Simulation summary

We ran B3LYP-D4/C-PCM on the first intermediate (INT1) in the aqueous reaction of H$_3$PO$_4$ with Si(NH$_2$)$_2$(OH)-NHSiH$_3$ (silicon nitride cluster model, Si-N scission) (6 further explicit waters, etchant at 1 mol/L, associative path; at this point: adduct) and found that its Si–N_LG distance (LG: leaving group) is 1.730 Å.
When the dissociation step *CCCHCC → *CCHCC + *C on the (110) facet of RuAl terminated by both Al and Ru is calculated with harmonic transition-state theory on optB88-vdW//rev-vdW-DF2 (remark: the same calculation in rev-vdW-DF2 missed its lab check on barriers), the log10(k$_f$/s⁻¹) at 200 °C is -3.6, the log10(k$_f$/s⁻¹) at 300 °C is -0.6, the log10(k$_f$/s⁻¹) at 400 °C is 1.4 and the 300 °C reverse rate constant per site at unit coverages, log10(k/s⁻¹) is -3.8.